Relaxed structures from a DFT study of these cases:
- an O vacancy with added N near the interface of Al2O3 on 4H-SiC(0001)
- an O vacancy near the interface of Al2O3 on 4H-SiC(0001)

They can include metastable forms and reference structures, such as a clean host or a free molecule. Learned potentials proposed many of the starting structures, and made any amorphous part.

A periodic cell (Al50C75H4NO80Si75, net moment 1 μB), relaxed in r2SCAN:
285
Lattice="11.0974 0 0 -0.4268 11.0892 0 0.2194 0.2714 24.2736" pbc="T T T"
C 8.167 0.777 0.118
C 10.316 3.061 0.218
C 7.304 3.727 0.207
C 4.271 4.42 0.17
C 6.474 6.637 0.218
C 0.427 8.188 0.201
C 5.575 9.609 0.175
C 0.047 0.071 0.288
C 5.164 1.498 0.309
C 3.42 7.495 0.275
C 8.666 8.894 0.257
C 2.577 10.458 0.279
C 2.203 2.318 0.372
C 1.282 5.218 0.372
C 9.45 5.96 0.421
Si 6.475 0.247 0.798
Si 8.596 2.502 0.786
Si 5.598 3.252 0.836
Si 4.73 6.171 0.761
Si 6.88 8.382 0.786
Si 0.448 1.821 0.878
Si 7.721 5.431 0.896
Si 1.693 6.998 0.862
Si 3.913 9.189 0.897
Si 0.863 9.878 0.878
Si 8.99 10.664 0.851
Si 3.481 1.054 0.976
Si 2.628 4.037 0.996
Si 10.696 4.722 1.048
Si 9.904 7.68 0.983
C 6.462 0.281 2.719
C 8.593 2.506 2.72
C 5.596 3.254 2.744
C 4.729 6.21 2.702
C 6.899 8.423 2.708
C 9.016 10.652 2.75
C 3.466 1.044 2.821
C 0.485 1.788 2.773
C 2.611 4.01 2.842
C 7.725 5.456 2.783
C 1.744 6.952 2.77
C 9.875 7.69 2.837
C 3.883 9.189 2.772
C 0.908 9.909 2.771
C 10.711 4.726 2.878
Si 1.75 0.543 3.413
Si 9.863 1.288 3.388
Si 6.886 2.014 3.359
Si 3.907 2.775 3.43
Si 8.99 4.221 3.427
Si 6.011 4.981 3.383
Si 3.04 5.745 3.411
Si 8.153 7.189 3.402
Si 5.179 7.933 3.354
Si 2.181 8.676 3.407
Si 10.293 9.425 3.412
Si 7.31 10.147 3.371
Si 4.338 10.896 3.407
Si 0.904 3.497 3.456
Si 0.055 6.464 3.456
C 1.758 0.544 5.302
C 9.868 1.29 5.289
C 6.88 2.019 5.27
C 3.899 2.767 5.314
C 0.909 3.498 5.331
C 9.004 4.236 5.313
C 6.017 4.985 5.284
C 3.042 5.731 5.305
C 0.056 6.461 5.332
C 8.155 7.199 5.295
C 5.175 7.937 5.266
C 2.187 8.676 5.301
C 10.298 9.426 5.299
C 7.308 10.151 5.273
C 4.325 10.895 5.295
Si 6.459 0.294 5.908
Si 3.469 1.037 5.923
Si 0.479 1.772 5.933
Si 8.579 2.514 5.92
Si 5.611 3.26 5.917
Si 2.618 4.002 5.936
Si 10.718 4.732 5.942
Si 7.726 5.476 5.922
Si 4.749 6.22 5.922
Si 1.763 6.954 5.944
Si 9.865 7.699 5.925
Si 6.877 8.431 5.914
Si 3.898 9.168 5.919
Si 0.909 9.906 5.929
Si 9.013 10.652 5.912
C 6.453 0.293 7.796
C 3.47 1.039 7.808
C 0.486 1.771 7.816
C 8.578 2.518 7.808
C 5.614 3.266 7.807
C 2.619 3.999 7.821
C 10.721 4.733 7.823
C 7.737 5.483 7.805
C 4.751 6.222 7.812
C 1.764 6.946 7.828
C 9.868 7.702 7.802
C 6.875 8.433 7.803
C 3.895 9.172 7.816
C 0.914 9.899 7.813
C 9.015 10.653 7.795
Si 8.155 0.788 8.423
Si 5.184 1.536 8.421
Si 2.197 2.273 8.446
Si 10.29 2.999 8.432
Si 4.329 4.495 8.441
Si 9.442 5.983 8.445
Si 8.582 8.928 8.435
Si 10.73 11.128 8.433
Si 7.316 3.774 8.457
Si 1.332 5.221 8.461
Si 6.461 6.707 8.455
Si 3.469 7.449 8.458
Si 0.477 8.173 8.451
Si 5.602 9.66 8.457
Si 2.615 10.408 8.453
C 8.147 0.787 10.309
C 5.177 1.558 10.303
C 10.281 2.987 10.31
C 4.326 4.493 10.335
C 9.457 5.999 10.317
C 6.466 6.706 10.341
C 0.485 8.161 10.345
C 8.577 8.936 10.313
C 10.736 11.114 10.319
C 2.204 2.28 10.356
C 7.324 3.795 10.376
C 1.329 5.205 10.367
C 3.459 7.449 10.359
C 5.594 9.661 10.368
C 2.615 10.422 10.358
Si 6.445 0.307 10.945
Si 0.48 1.761 10.903
Si 8.57 2.506 10.894
Si 5.618 3.279 10.933
Si 10.688 4.725 10.949
Si 9.008 10.652 10.903
Si 3.488 1.061 10.962
Si 2.624 4.004 10.952
Si 7.784 5.543 11.036
Si 4.765 6.223 10.952
Si 1.753 6.919 10.969
Si 9.859 7.719 10.962
Si 6.879 8.425 10.997
Si 3.883 9.171 10.97
Si 0.912 9.878 10.955
H 0.508 1.715 12.378
H 4.734 6.193 12.443
O 10.56 4.651 12.531
O 9.063 10.728 12.538
O 3.624 1.154 12.638
O 8.473 2.441 12.555
O 5.58 3.225 12.6
O 2.764 4.021 12.634
O 1.827 6.867 12.634
O 9.744 7.891 12.615
O 6.909 8.31 12.6
O 3.757 9.261 12.623
O 0.893 9.675 12.6
N 6.196 0.542 12.658
O 7.978 5.719 12.664
Al 4.207 10.834 13.519
Al 4.008 2.928 13.576
Al 8.1 7.42 13.558
Al 6.878 2.259 13.689
Al 9.34 4.055 13.66
Al 1.997 8.48 13.682
Al 10.162 9.418 13.696
Al 9.574 1.032 13.756
Al 2.538 5.433 13.932
O 10.338 2.6 14.143
O 10.487 11.103 14.402
O 7.982 0.986 14.619
O 7.716 3.721 14.57
O 8.69 8.896 14.619
O 2.705 10.147 14.611
O 5.08 1.956 14.664
O 3.918 4.416 14.736
O 2.866 7.094 14.732
O 0.462 8.74 14.776
O 2.028 1.688 14.891
Al 1.092 11.066 14.879
O 1.254 4.56 14.962
O 9.744 5.197 15.045
Al 0.704 2.811 15.068
O 7.611 6.803 15.236
O 5.15 10.44 15.15
Al 7.918 5.103 15.703
Al 6.679 11.17 15.796
Al 0.112 5.491 15.976
Al 3.821 9.606 16.082
Al 8.135 8.367 16.222
Al 4.719 1.386 16.267
Al 4.43 4.398 16.42
Al 2.828 7.159 16.491
O 10.95 2.389 16.64
O 0.961 6.883 16.631
Al 0.362 8.611 16.603
O 0.576 10.674 16.617
O 6.221 4.379 16.75
O 4.521 7.993 16.829
O 6.385 1.375 16.898
O 2.302 8.879 16.855
O 7.358 9.999 16.909
O 3.461 11.116 17.034
O 9.694 8.453 17.149
O 4.037 2.785 17.154
O 8.863 5.045 17.308
O 3.24 5.534 17.271
Al 0.221 0.939 17.563
O 0.324 4.704 17.636
Al 6.84 2.945 17.684
Al 10.019 3.564 17.749
O 7.281 7.432 17.717
Al 1.908 10.442 17.86
O 8.516 2.608 18.082
Al 5.619 7.766 18.208
O 1.832 1.1 18.378
Al 1.858 5.17 18.41
Al 8.629 6.454 18.354
O 9.646 11.217 18.543
Al 3.263 2.119 18.592
O 0.569 9.061 18.619
Al 7.112 10.299 18.69
O 5.532 9.47 18.89
Al 9.888 9.057 18.975
O 10.613 2.616 19.238
O 2.36 3.56 19.207
Al 9.137 1.454 19.399
O 6.153 3.448 19.352
O 9.812 7.22 19.411
O 2.68 9.999 19.358
O 4.588 1.181 19.477
O 5.35 6.447 19.516
O 7.356 0.799 19.558
O 8.178 9.285 19.614
O 1.681 6.436 19.68
Al 4.296 10.462 19.67
O 8.125 5.49 19.765
Al 1.773 8.413 19.831
Al 6.463 5.102 19.942
Al 0.995 2.834 20.112
Al 5.917 2.033 20.448
O 3.377 8.124 20.599
Al 9.427 6.273 20.918
O 10.2 9.687 20.946
O 1.51 1.361 21.036
Al 4.419 6.885 21.059
O 9.612 1.149 21.199
O 0.668 4.177 21.186
Al 1.499 5.808 21.425
Al 8.511 9.174 21.408
O 4.51 10.321 21.434
Al 11.151 0.251 21.483
O 1.361 9.08 21.519
O 4.42 2.55 21.6
O 3.415 5.463 21.598
O 11.015 6.837 21.73
O 8.278 7.383 21.709
O 7.202 2.329 21.788
O 6.437 5.134 21.781
O 5.725 7.871 21.85
O 9.244 4.68 22.014
Al 3.021 9.326 22.036
O 7.266 10.35 21.967
Al 2.979 1.436 22.119
Al 8.256 0.933 22.379
Al 7.652 3.946 22.515
Al -0.011 8.514 22.524
Al 5.749 9.589 22.483
Al 3.936 4.057 22.611
Al 6.879 6.774 22.565
Al 10.838 4.196 22.733
O 2.75 10.955 23.028
O 0.384 0.342 23.137
O 3.517 8.034 23.119
O 9.361 9.137 23.116
O 2.598 2.812 23.17
O 1.224 5.251 23.217
H 5.357 1.761 23.489
H 9.722 6.28 23.607

A periodic cell (Al50C75H4NO80Si75, charge +1), relaxed in r2SCAN:
285
Lattice="11.0974 0 0 -0.4268 11.0892 0 0.2194 0.2714 24.2736" pbc="T T T"
C 8.174 0.788 0.122
C 10.322 3.071 0.223
C 7.31 3.738 0.212
C 4.277 4.433 0.176
C 6.479 6.649 0.223
C 0.43 8.199 0.206
C 5.58 9.622 0.18
C 0.052 0.082 0.286
C 5.172 1.512 0.314
C 3.423 7.512 0.28
C 8.671 8.904 0.262
C 2.581 10.474 0.279
C 2.21 2.331 0.372
C 1.285 5.228 0.372
C 9.455 5.97 0.426
Si 6.483 0.257 0.802
Si 8.603 2.512 0.79
Si 5.607 3.264 0.841
Si 4.738 6.181 0.768
Si 6.885 8.391 0.792
Si 0.457 1.834 0.883
Si 7.726 5.44 0.9
Si 1.698 7.008 0.868
Si 3.921 9.203 0.905
Si 0.872 9.884 0.883
Si 8.994 10.673 0.857
Si 3.491 1.067 0.982
Si 2.639 4.048 1.002
Si 9.91 7.688 0.988
Si 10.7 4.73 1.053
C 6.467 0.295 2.724
C 8.598 2.519 2.725
C 4.732 6.223 2.709
C 6.903 8.435 2.715
C 3.472 1.057 2.826
C 0.49 1.8 2.779
C 5.6 3.267 2.75
C 2.615 4.023 2.848
C 7.729 5.468 2.789
C 1.748 6.964 2.777
C 9.879 7.702 2.843
C 3.888 9.203 2.779
C 0.913 9.922 2.774
C 9.022 10.665 2.756
C 10.716 4.738 2.884
Si 1.757 0.555 3.419
Si 9.868 1.301 3.393
Si 6.892 2.026 3.364
Si 3.913 2.787 3.436
Si 8.995 4.232 3.433
Si 6.018 4.992 3.39
Si 3.046 5.757 3.42
Si 8.158 7.2 3.408
Si 5.185 7.945 3.362
Si 2.186 8.688 3.413
Si 10.299 9.436 3.418
Si 7.315 10.159 3.376
Si 4.345 10.908 3.413
Si 0.91 3.508 3.462
Si 0.059 6.474 3.463
C 1.762 0.556 5.309
C 9.873 1.304 5.295
C 6.884 2.033 5.275
C 3.903 2.78 5.321
C 0.913 3.512 5.338
C 9.008 4.25 5.319
C 6.021 5 5.292
C 3.045 5.744 5.313
C 0.06 6.474 5.338
C 8.159 7.213 5.301
C 5.179 7.95 5.273
C 2.191 8.688 5.307
C 10.302 9.44 5.305
C 7.313 10.164 5.278
C 4.33 10.909 5.301
Si 6.463 0.308 5.911
Si 3.474 1.05 5.929
Si 0.483 1.787 5.94
Si 8.583 2.53 5.927
Si 5.616 3.272 5.923
Si 2.621 4.016 5.944
Si 10.721 4.747 5.949
Si 7.73 5.491 5.929
Si 4.751 6.234 5.93
Si 9.868 7.713 5.932
Si 6.88 8.446 5.92
Si 3.9 9.181 5.926
Si 0.911 9.92 5.936
Si 9.017 10.668 5.918
Si 1.766 6.967 5.952
C 6.459 0.306 7.799
C 3.473 1.051 7.816
C 0.491 1.784 7.822
C 8.582 2.533 7.813
C 5.62 3.281 7.816
C 2.623 4.013 7.829
C 10.725 4.747 7.829
C 7.741 5.498 7.812
C 4.755 6.235 7.819
C 1.767 6.96 7.835
C 9.871 7.716 7.808
C 6.879 8.448 7.809
C 3.898 9.185 7.822
C 0.917 9.912 7.82
C 9.019 10.667 7.801
Si 8.158 0.806 8.432
Si 5.189 1.548 8.428
Si 10.295 3.015 8.441
Si 8.585 8.944 8.444
Si 10.733 11.144 8.443
Si 2.201 2.289 8.457
Si 7.321 3.792 8.468
Si 4.331 4.509 8.452
Si 1.334 5.236 8.472
Si 9.445 5.999 8.454
Si 6.462 6.724 8.462
Si 3.47 7.462 8.468
Si 0.479 8.187 8.461
Si 5.602 9.675 8.464
Si 2.616 10.42 8.463
C 8.153 0.803 10.313
C 5.171 1.582 10.31
C 10.289 3 10.316
C 4.329 4.507 10.343
C 9.461 6.013 10.323
C 6.468 6.723 10.344
C 8.583 8.95 10.32
C 10.743 11.127 10.326
C 2.21 2.294 10.361
C 7.329 3.811 10.385
C 1.332 5.217 10.376
C 3.464 7.46 10.366
C 0.489 8.171 10.351
C 5.597 9.674 10.369
C 2.618 10.433 10.365
Si 0.488 1.772 10.917
Si 8.58 2.518 10.909
Si 9.016 10.662 10.918
Si 6.471 0.302 10.995
Si 3.491 1.068 10.982
Si 5.627 3.294 10.958
Si 2.629 4.016 10.969
Si 10.691 4.735 10.962
Si 7.789 5.56 11.049
Si 4.772 6.236 10.966
Si 1.759 6.931 10.984
Si 9.866 7.729 10.975
Si 6.889 8.439 11.008
Si 3.892 9.182 10.986
Si 0.918 9.884 10.97
H 0.522 1.728 12.389
O 10.547 4.662 12.54
H 4.746 6.206 12.455
O 9.071 10.741 12.547
O 3.614 1.17 12.647
O 8.483 2.452 12.563
O 5.575 3.243 12.615
O 2.765 4.033 12.645
O 1.835 6.879 12.644
O 9.748 7.903 12.623
O 6.909 8.327 12.606
O 3.777 9.28 12.63
O 0.902 9.677 12.608
N 6.207 0.56 12.658
O 7.965 5.751 12.668
Al 4.244 10.857 13.527
Al 4 2.928 13.597
Al 8.1 7.435 13.572
Al 6.879 2.247 13.69
Al 9.351 4.044 13.684
Al 2.003 8.488 13.704
Al 10.178 9.417 13.716
Al 9.589 1.029 13.776
Al 2.547 5.44 13.952
O 10.357 2.597 14.148
O 10.511 11.105 14.404
O 7.998 0.995 14.634
O 7.722 3.724 14.572
O 8.694 8.909 14.627
O 2.713 10.156 14.617
O 5.083 1.948 14.667
O 3.924 4.419 14.747
O 2.876 7.101 14.742
O 0.466 8.726 14.785
O 2.05 1.713 14.892
Al 1.115 11.092 14.892
O 1.259 4.572 14.971
Al 0.717 2.824 15.083
O 9.751 5.194 15.058
O 7.622 6.811 15.245
O 5.163 10.445 15.161
Al 7.919 5.107 15.711
Al 6.691 11.173 15.805
Al 0.118 5.5 15.988
Al 3.83 9.614 16.087
Al 8.144 8.375 16.232
Al 4.731 1.391 16.279
Al 4.441 4.406 16.43
Al 2.841 7.167 16.503
O 10.961 2.393 16.647
O 0.975 6.887 16.649
Al 0.375 8.614 16.614
O 0.591 10.688 16.622
O 6.234 4.387 16.753
O 4.531 8.003 16.834
O 6.397 1.38 16.905
O 2.311 8.887 16.862
O 7.37 10.005 16.92
O 3.471 11.122 17.044
O 4.051 2.792 17.162
O 9.705 8.46 17.153
O 8.867 5.049 17.318
O 3.252 5.542 17.279
Al 0.233 0.947 17.576
O 0.33 4.708 17.645
Al 6.853 2.952 17.686
O 7.293 7.441 17.724
Al 10.026 3.57 17.755
Al 1.919 10.45 17.868
O 8.527 2.61 18.087
Al 5.63 7.776 18.209
O 1.843 1.109 18.39
Al 1.865 5.181 18.411
Al 8.639 6.46 18.36
Al 3.274 2.13 18.598
O 0.577 9.072 18.625
O 9.661 11.219 18.557
Al 7.118 10.307 18.698
O 5.54 9.477 18.901
Al 9.894 9.066 18.974
O 10.623 2.62 19.244
O 2.371 3.571 19.213
Al 9.148 1.459 19.405
O 6.166 3.454 19.355
O 9.82 7.231 19.419
O 2.689 10.004 19.366
O 4.596 1.19 19.487
O 5.361 6.452 19.515
O 7.364 0.807 19.571
O 8.188 9.296 19.622
O 1.688 6.445 19.684
Al 4.305 10.473 19.673
O 8.134 5.5 19.775
Al 1.78 8.42 19.834
Al 6.474 5.107 19.943
Al 1.006 2.841 20.114
Al 5.933 2.038 20.447
O 3.38 8.128 20.611
Al 9.433 6.283 20.922
O 1.519 1.37 21.047
Al 4.429 6.887 21.048
O 10.208 9.689 20.968
O 9.622 1.154 21.207
O 0.679 4.184 21.193
Al 1.508 5.816 21.424
Al 8.514 9.182 21.412
O 4.512 10.331 21.441
Al 11.162 0.258 21.484
O 1.369 9.092 21.525
O 4.432 2.56 21.608
O 3.423 5.474 21.605
O 11.023 6.842 21.74
O 8.285 7.392 21.72
O 7.21 2.337 21.796
O 6.44 5.141 21.786
O 5.725 7.876 21.857
O 9.25 4.689 22.023
Al 3.029 9.333 22.034
O 7.27 10.356 21.976
Al 2.994 1.447 22.118
Al 8.262 0.94 22.378
Al 7.659 3.955 22.515
Al -0.011 8.527 22.517
Al 5.752 9.596 22.485
Al 3.95 4.068 22.609
Al 6.882 6.782 22.566
Al 10.844 4.203 22.732
O 2.754 10.967 23.039
O 0.387 0.352 23.145
O 3.522 8.055 23.136
O 9.362 9.147 23.128
O 2.609 2.822 23.177
O 1.23 5.258 23.225
H 5.365 1.776 23.493
H 9.727 6.291 23.612

A periodic cell (Al50C75H4NO80Si75, charge +1), relaxed in r2SCAN:
285
Lattice="11.0974 0 0 -0.4268 11.0892 0 0.2194 0.2714 24.2736" pbc="T T T"
C 8.173 0.785 0.124
C 10.321 3.067 0.224
C 7.31 3.734 0.214
C 4.276 4.425 0.173
C 6.479 6.643 0.224
C 0.434 8.195 0.209
C 5.581 9.616 0.179
C 0.053 0.078 0.294
C 5.17 1.504 0.311
C 3.424 7.499 0.269
C 8.673 8.901 0.262
C 2.582 10.464 0.285
C 2.207 2.324 0.377
C 1.287 5.223 0.379
C 9.457 5.966 0.426
Si 6.481 0.253 0.801
Si 8.603 2.508 0.791
Si 5.603 3.257 0.837
Si 4.734 6.176 0.76
Si 6.887 8.387 0.787
Si 0.454 1.828 0.883
Si 7.728 5.437 0.898
Si 1.7 7.002 0.865
Si 3.918 9.194 0.894
Si 0.868 9.884 0.884
Si 8.996 10.671 0.854
Si 3.487 1.06 0.978
Si 2.634 4.043 1.001
Si 9.911 7.686 0.988
Si 10.701 4.727 1.054
C 6.47 0.284 2.722
C 8.603 2.509 2.726
C 5.604 3.257 2.746
C 4.735 6.213 2.701
C 6.908 8.426 2.709
C 3.473 1.047 2.824
C 0.493 1.791 2.78
C 2.619 4.012 2.848
C 7.736 5.459 2.785
C 1.752 6.954 2.775
C 9.884 7.694 2.843
C 3.89 9.19 2.771
C 0.915 9.912 2.777
C 9.026 10.656 2.755
C 10.72 4.728 2.886
Si 5.188 7.935 3.349
Si 1.757 0.545 3.414
Si 9.873 1.291 3.393
Si 6.896 2.017 3.357
Si 3.915 2.777 3.428
Si 8.999 4.223 3.43
Si 6.021 4.986 3.377
Si 3.049 5.746 3.412
Si 8.163 7.192 3.401
Si 2.188 8.678 3.407
Si 10.301 9.428 3.415
Si 7.32 10.149 3.369
Si 4.346 10.897 3.403
Si 0.913 3.498 3.461
Si 0.062 6.465 3.459
C 1.767 0.542 5.307
C 9.883 1.29 5.299
C 6.894 2.019 5.269
C 3.911 2.766 5.314
C 0.92 3.497 5.34
C 9.016 4.234 5.32
C 6.032 4.991 5.276
C 3.052 5.729 5.311
C 0.065 6.458 5.338
C 8.168 7.201 5.296
C 5.187 7.937 5.262
C 2.195 8.673 5.304
C 10.307 9.426 5.306
C 7.322 10.15 5.272
C 4.334 10.894 5.294
Si 6.473 0.291 5.893
Si 3.477 1.036 5.913
Si 0.494 1.772 5.942
Si 8.593 2.511 5.921
Si 5.627 3.268 5.897
Si 2.63 3.997 5.938
Si 10.729 4.73 5.948
Si 7.74 5.479 5.916
Si 4.763 6.22 5.912
Si 1.771 6.95 5.943
Si 9.876 7.698 5.927
Si 6.889 8.431 5.907
Si 3.909 9.164 5.908
Si 0.917 9.904 5.928
Si 9.024 10.653 5.916
C 6.467 0.287 7.781
C 3.484 1.033 7.804
C 0.506 1.768 7.839
C 8.595 2.511 7.816
C 5.637 3.279 7.782
C 2.635 3.989 7.834
C 10.735 4.726 7.838
C 7.756 5.487 7.802
C 4.768 6.219 7.805
C 1.771 6.937 7.833
C 9.882 7.701 7.809
C 6.889 8.432 7.801
C 3.906 9.16 7.807
C 0.924 9.895 7.818
C 9.025 10.653 7.809
Si 8.158 0.783 8.426
Si 5.208 1.551 8.36
Si 10.306 2.993 8.448
Si 7.341 3.778 8.438
Si 4.348 4.495 8.425
Si 9.46 5.983 8.45
Si 6.478 6.706 8.447
Si 3.478 7.433 8.441
Si 8.594 8.925 8.438
Si 5.611 9.652 8.437
Si 2.63 10.392 8.43
Si 10.742 11.124 8.443
Si 2.221 2.263 8.461
Si 1.349 5.21 8.469
Si 0.489 8.168 8.457
C 5.22 1.59 10.213
C 8.128 0.779 10.339
C 10.299 2.974 10.336
C 4.352 4.493 10.322
C 9.481 6.001 10.327
C 6.485 6.708 10.338
C 3.465 7.416 10.338
C 8.587 8.933 10.319
C 2.639 10.394 10.342
C 10.745 11.109 10.333
C 2.255 2.252 10.432
C 7.36 3.804 10.354
C 1.354 5.181 10.386
C 0.501 8.158 10.362
C 5.591 9.651 10.358
Si 6.387 0.313 10.889
Si 3.596 1.011 10.858
Si 0.498 1.745 10.937
Si 8.573 2.503 10.903
Si 5.66 3.302 10.879
Si 4.787 6.22 10.938
Si 3.888 9.117 10.939
Si 9.007 10.647 10.91
Si 2.672 4.002 10.979
Si 10.707 4.719 10.959
Si 7.807 5.549 11.034
Si 1.762 6.904 10.973
Si 9.871 7.723 10.979
Si 6.889 8.425 10.993
Si 0.927 9.878 10.961
H 0.505 1.692 12.412
H 4.755 6.196 12.429
O 4.202 0.92 12.522
O 10.594 4.672 12.543
O 9.039 10.734 12.545
N 5.857 0.562 12.617
O 8.429 2.424 12.562
O 5.678 3.331 12.561
O 1.814 6.861 12.647
O 9.741 7.918 12.636
O 6.896 8.32 12.6
O 3.759 9.091 12.599
O 0.935 9.715 12.608
O 2.872 4.085 12.678
O 8 5.722 12.668
Al 8.083 7.431 13.573
Al 4.256 10.501 13.581
Al 9.53 1.072 13.745
Al 6.891 2.372 13.75
Al 4.26 3.366 13.656
Al 9.366 4.133 13.685
Al 1.972 8.486 13.695
Al 10.086 9.46 13.719
Al 2.49 5.528 13.956
O 10.311 2.633 14.142
O 10.405 11.129 14.432
O 7.896 1.001 14.566
O 7.74 3.781 14.594
O 8.641 8.916 14.633
O 2.737 10.082 14.605
O 5.136 2.208 14.688
O 1.984 1.602 14.846
O 3.992 4.686 14.806
O 2.808 7.158 14.761
O 0.449 8.862 14.798
Al 1.026 10.984 14.881
O 1.275 4.556 14.973
Al 0.709 2.782 15.051
O 9.764 5.256 15.058
O 7.594 6.822 15.247
O 5.163 10.415 15.173
Al 7.935 5.148 15.746
Al 6.664 11.207 15.82
Al 0.131 5.498 16.004
Al 4.68 1.489 16.228
Al 8.111 8.394 16.247
Al 3.816 9.632 16.151
Al 4.451 4.505 16.509
Al 2.799 7.205 16.526
O 10.949 2.421 16.634
O 0.935 6.93 16.62
Al 0.335 8.654 16.648
O 0.547 10.695 16.645
O 6.241 4.427 16.794
O 6.351 1.422 16.877
O 4.508 8.019 16.854
O 2.292 8.924 16.893
O 7.355 10.042 16.923
O 3.438 11.191 16.991
O 4.008 2.864 17.151
O 9.669 8.477 17.169
O 8.894 5.089 17.324
O 3.226 5.599 17.327
Al 0.206 0.98 17.58
Al 6.837 2.966 17.712
O 0.347 4.726 17.658
O 7.267 7.458 17.726
Al 10.029 3.594 17.762
Al 1.895 10.499 17.87
O 8.518 2.639 18.083
Al 5.609 7.793 18.239
O 1.828 1.148 18.376
Al 8.631 6.496 18.373
Al 1.863 5.191 18.464
Al 3.267 2.155 18.6
O 0.557 9.083 18.631
O 9.633 11.241 18.553
Al 7.11 10.327 18.708
O 5.521 9.508 18.889
Al 9.88 9.091 19.008
O 10.624 2.627 19.23
O 2.37 3.586 19.239
Al 9.133 1.48 19.41
O 6.144 3.473 19.367
O 9.812 7.251 19.434
O 2.67 10.048 19.36
O 4.591 1.209 19.47
O 5.343 6.471 19.533
O 7.353 0.833 19.554
O 8.162 9.3 19.628
O 1.675 6.47 19.708
Al 4.29 10.49 19.69
O 8.12 5.518 19.77
Al 1.77 8.445 19.839
Al 6.46 5.129 19.958
Al 0.996 2.849 20.127
Al 5.906 2.06 20.465
O 3.39 8.17 20.585
Al 9.425 6.292 20.934
O 10.193 9.715 20.941
O 1.508 1.375 21.041
Al 4.406 6.917 21.084
O 9.612 1.18 21.206
O 0.659 4.198 21.189
Al 1.491 5.828 21.448
Al 8.511 9.19 21.422
O 4.512 10.353 21.448
Al 11.146 0.271 21.491
O 1.36 9.094 21.525
O 4.414 2.564 21.605
O 3.409 5.487 21.609
O 8.276 7.402 21.721
O 7.197 2.346 21.796
O 6.436 5.152 21.792
O 11.01 6.852 21.751
O 5.726 7.895 21.859
O 9.24 4.695 22.019
Al 3.02 9.348 22.045
O 7.27 10.374 21.971
Al 2.974 1.449 22.129
Al 8.258 0.955 22.388
Al 7.651 3.962 22.524
Al -0.006 8.525 22.541
Al 5.755 9.613 22.489
Al 3.931 4.074 22.616
Al 6.876 6.792 22.573
Al 10.833 4.205 22.741
O 2.746 10.966 23.035
O 0.389 0.353 23.143
O 3.509 8.034 23.11
O 9.371 9.152 23.12
O 2.594 2.826 23.175
O 1.223 5.256 23.226
H 5.363 1.766 23.491
H 9.733 6.288 23.613
